Simulation summary

ZnBeGe2N4 (space group P-42m) was studied in r2SCANh, where its calculated VBM–CBM gap equals 3.45 eV.
Within a learned potential, which relaxed it where DFT didn't, Y2Mn4O7 (space group P-1) is found to have a MLIP equilibrium volume V0 of 12.85 Å3/atom, a MLIP formation energy of the MLIP-relaxed structure of -2.694 eV/atom and an energy above hull (E_hull) from relaxation with only a machine learning interatomic potential of 96 meV atom⁻¹.